[DFT (r2SCAN)] amorphous ternary oxide containing indium and zinc in a mole ratio of 1 to 3, O atom (bonded to 1 In and 3 Zn; 3.08 Å from the defect) at interstitial H (charge +1; as a hydroxyl; nearest metals Zn at 2.3 Å, In at 2.5 Å, In at 2.5 Å, In at 2.7 Å and In at 2.8 Å) (remark: not checked against measurements; a learned potential made the glass; without the cell's charged background, about 0.2 eV higher per unit of positive charge; with the core hole its sign may differ): initial-state O 1s binding-energy shift (relative to its element's mean in the defect-free film) = 0.02 eV, initial-state O 1s binding-energy shift (relative to the same atom without the defect) = 0.07 eV
[DFT (r2SCAN)] amorphous Ga2O3 (a-Ga2O3), O atom (neighbours Ga at 1.85 Å (which has 4 O), Ga at 1.91 Å (3 O), Ga at 1.92 Å (4 O); 2.61 Å from the defect) at interstitial H (charge -1; as H on metal; nearest metals Ga at 1.5 Å, Ga at 2.2 Å, Ga at 2.7 Å, Ga at 2.8 Å and Ga at 2.9 Å) (remark: not checked against measurements; a learned potential made the glass; usually not the lowest form at this charge; without the cell's charged background, about 0.2 eV higher per unit of positive charge; with the core hole its sign may differ): initial-state O 1s binding-energy shift (relative to its element's mean in the defect-free film) = 0.07 eV, initial-state O 1s binding-energy shift (relative to the same atom without the defect) = 0.47 eV
[DFT (r2SCAN)] amorphous InGaZnO_x (In/Ga/Zn molar ratio 1/3/6), O atom (bonded to 2 In and 2 Zn; 3.59 Å from the defect) at interstitial H (charge -1; as H on metal; nearest metals Zn at 1.6 Å, In at 2.2 Å, Zn at 2.6 Å, Ga at 2.7 Å and Ga at 3.1 Å) (remark: not checked against measurements; a learned potential made the glass; usually not the lowest form at this charge; includes a lasting rearrangement of the glass; without the cell's charged background, about 0.2 eV higher per unit of positive charge; with the core hole its sign may differ): initial-state O 1s binding-energy shift (relative to its element's mean in the defect-free film) = -0.18 eV, initial-state O 1s binding-energy shift (relative to the same atom without the defect) = -0.10 eV
[DFT (r2SCAN)] amorphous InGaZnO_x (In/Ga/Zn molar ratio 2/1/2), O atom (neighbours Zn at 1.99 Å (which has 5 O), In at 2.18 Å (5 O), In at 2.24 Å (5 O), In at 2.26 Å (6 O)), sample 6, generated by quenching, no defect introduced (remark: not checked against measurements; a learned potential made the glass): initial-state O 1s binding-energy shift (relative to its element's mean in the defect-free film) = 0.08 eV
[DFT (r2SCAN)] amorphous ternary oxide containing indium and zinc in a mole ratio of 1 to 1, O atom (bonded to 4 In; 2.86 Å from the defect) at interstitial H (charge +1; as a hydroxyl; nearest metals Zn at 2.2 Å, In at 2.6 Å, In at 2.7 Å, In at 2.7 Å and In at 2.9 Å) (remark: not checked against measurements; a learned potential made the glass; without the cell's charged background, about 0.2 eV higher per unit of positive charge; with the core hole its sign may differ): initial-state O 1s binding-energy shift (relative to its element's mean in the defect-free film) = 0.34 eV, initial-state O 1s binding-energy shift (relative to the same atom without the defect) = -0.17 eV
[DFT (r2SCAN)] amorphous ternary oxide containing indium and zinc in a mole ratio of 2 to 1, O atom (bonded to 3 In and 1 Zn; 3.24 Å from the defect) at interstitial H (charge -1; as a hydroxyl; nearest metals Zn at 2.5 Å, In at 2.6 Å, In at 2.6 Å, Zn at 2.7 Å and In at 2.9 Å) (remark: not checked against measurements; a learned potential made the glass; it may ionize in a larger cell; metals trap two of the electrons, and in HSE06 such forms are almost never as stable as charge +1; includes a lasting rearrangement of the glass; without the cell's charged background, about 0.2 eV higher per unit of positive charge; with the core hole its sign may differ): initial-state O 1s binding-energy shift (relative to its element's mean in the defect-free film) = 0.25 eV, initial-state O 1s binding-energy shift (relative to the same atom without the defect) = -0.12 eV
[DFT (r2SCAN)] amorphous ternary oxide containing indium and gallium in a mole ratio of 1 to 1, O atom (bonded to 1 In and 2 Ga; 2.53 Å from the defect) at an O vacancy holding one H (charge +1; as H on metal; the missing O was bonded to 1 In and 2 Ga; nearest metals Ga at 1.9 Å, In at 2.2 Å, Ga at 2.4 Å, Ga at 2.9 Å and Ga at 3.5 Å) (remark: not checked against measurements; a learned potential made the glass; without the cell's charged background, about 0.2 eV higher per unit of positive charge; with the core hole its sign may differ): initial-state O 1s binding-energy shift (relative to its element's mean in the defect-free film) = 0.47 eV, initial-state O 1s binding-energy shift (relative to the same atom without the defect) = 0.28 eV
[DFT (r2SCAN)] amorphous ternary oxide containing indium and gallium in a mole ratio of 1 to 2, O atom (neighbours Ga at 1.79 Å (which has 4 O), Ga at 1.83 Å (4 O), In at 2.08 Å (5 O)), sample 7, generated by quenching, no defect introduced (remark: not checked against measurements; a learned potential made the glass): initial-state O 1s binding-energy shift (relative to its element's mean in the defect-free film) = 0.55 eV
[DFT (r2SCAN)] amorphous ternary oxide containing gallium and zinc in a mole ratio of 1 to 5, O atom (bonded to 3 Zn; 3.37 Å from the defect) at interstitial H (charge +1; as a hydroxyl; nearest metals Zn at 2.3 Å, Zn at 2.3 Å, Zn at 2.5 Å, Zn at 2.6 Å and Zn at 2.6 Å) (remark: not checked against measurements; a learned potential made the glass; without the cell's charged background, about 0.2 eV higher per unit of positive charge; with the core hole its sign may differ): initial-state O 1s binding-energy shift (relative to its element's mean in the defect-free film) = -0.17 eV, initial-state O 1s binding-energy shift (relative to the same atom without the defect) = 0.31 eV
[DFT (r2SCAN)] amorphous InGaZnO_x (In/Ga/Zn molar ratio 3/1/1), O atom (bonded to 1 In, 1 Ga and 1 Zn; 3.91 Å from the defect) at interstitial H (charge -1; as a hydroxyl; nearest metals Ga at 2.4 Å, Zn at 2.5 Å, In at 2.6 Å, In at 2.8 Å and In at 2.9 Å) (remark: not checked against measurements; a learned potential made the glass; it may ionize in a larger cell; metals trap two of the electrons, and in HSE06 such forms are almost never as stable as charge +1; includes a lasting rearrangement of the glass; without the cell's charged background, about 0.2 eV higher per unit of positive charge; with the core hole its sign may differ): initial-state O 1s binding-energy shift (relative to its element's mean in the defect-free film) = -0.88 eV, initial-state O 1s binding-energy shift (relative to the same atom without the defect) = 0.10 eV
[DFT (r2SCAN)] amorphous Ga-Zn oxide (Ga:Zn = 5:1), O atom (bonded to 2 Ga and 1 Zn; 2.69 Å from the defect) at an O vacancy holding one H (charge -1; as H on metal; the missing O was bonded to 3 Ga; nearest metals Ga at 1.6 Å, Ga at 1.7 Å, Ga at 2.2 Å, Ga at 3.2 Å and Ga at 3.3 Å) (remark: not checked against measurements; a learned potential made the glass; metals trap two of the electrons; without the cell's charged background, about 0.2 eV higher per unit of positive charge; with the core hole its sign may differ): initial-state O 1s binding-energy shift (relative to its element's mean in the defect-free film) = 0.04 eV, initial-state O 1s binding-energy shift (relative to the same atom without the defect) = -0.01 eV
[DFT (r2SCAN)] amorphous ternary oxide containing indium and gallium in a mole ratio of 1 to 5, O atom (bonded to 3 Ga; 3.19 Å from the defect) at an O vacancy holding two H (charge +2; as one H on metal and a hydroxyl; the missing O was bonded to 3 Ga; nearest metals Ga at 1.8 Å, Ga at 2.1 Å, Ga at 2.1 Å, Ga at 3.1 Å and Ga at 3.6 Å) (remark: not checked against measurements; a learned potential made the glass; without the cell's charged background, about 0.2 eV higher per unit of positive charge; with the core hole its sign may differ): initial-state O 1s binding-energy shift (relative to its element's mean in the defect-free film) = 0.59 eV, initial-state O 1s binding-energy shift (relative to the same atom without the defect) = 0.45 eV
[DFT (r2SCAN)] amorphous ternary oxide containing indium and gallium in a mole ratio of 3 to 1, O atom (bonded to 3 In and 1 Ga; to 2 In and 1 Ga without the defect; 3.50 Å from the defect) at an O vacancy holding two H (charge 0; as two H on metals; the missing O was bonded to 3 In and 1 Ga; nearest metals In at 2.1 Å, Ga at 2.2 Å, In at 2.3 Å, In at 2.4 Å and In at 3.3 Å) (remark: not checked against measurements; a learned potential made the glass; with the core hole its sign may differ): initial-state O 1s binding-energy shift (relative to its element's mean in the defect-free film) = 0.22 eV, initial-state O 1s binding-energy shift (relative to the same atom without the defect) = 0.13 eV
[DFT (r2SCAN)] amorphous InGaZnO_x (In/Ga/Zn molar ratio 1/4/1), O atom (bonded to 1 In and 2 Ga; 2.60 Å from the defect) at interstitial H (charge -1; as H on metal; nearest metals In at 1.9 Å, Ga at 1.9 Å, Zn at 2.6 Å, Ga at 2.8 Å and Zn at 3.1 Å) (remark: not checked against measurements; a learned potential made the glass; usually not the lowest form at this charge; includes a lasting rearrangement of the glass; without the cell's charged background, about 0.2 eV higher per unit of positive charge; with the core hole its sign may differ): initial-state O 1s binding-energy shift (relative to its element's mean in the defect-free film) = -0.09 eV, initial-state O 1s binding-energy shift (relative to the same atom without the defect) = -0.11 eV
[DFT (r2SCAN)] amorphous InGaZnO_x (In/Ga/Zn molar ratio 3/2/1), O atom (bonded to 3 In and 1 Ga; 2.52 Å from the defect) at interstitial H (charge -1; as H on metal; nearest metals Ga at 1.7 Å, In at 2.1 Å, In at 2.1 Å, In at 2.9 Å and Ga at 3.2 Å) (remark: not checked against measurements; a learned potential made the glass; usually not the lowest form at this charge; without the cell's charged background, about 0.2 eV higher per unit of positive charge; with the core hole its sign may differ): initial-state O 1s binding-energy shift (relative to its element's mean in the defect-free film) = -0.03 eV, initial-state O 1s binding-energy shift (relative to the same atom without the defect) = -0.23 eV
[DFT (r2SCAN)] low-density a-InGaZnO4 model with ρ = 5.53 g·cm⁻³, O atom (of a hydroxyl; neighbours Ga at 1.88 Å (which has 4 O), Zn at 2.00 Å (3 O); H at 0.983 Å; 0.98 Å from the defect) at two interstitial H from a split H2 (charge 0; as one H on metal and a hydroxyl; the metals nearest to either H are Zn at 1.7 Å, Zn at 1.7 Å, Zn at 2.3 Å, Ga at 2.4 Å and Ga at 2.6 Å) (remark: not checked against measurements; a learned potential made the glass; with the core hole its sign may differ): initial-state O 1s binding-energy shift (relative to its element's mean in the defect-free film) = 0.42 eV, initial-state O 1s binding-energy shift (relative to the same atom without the defect) = 0.89 eV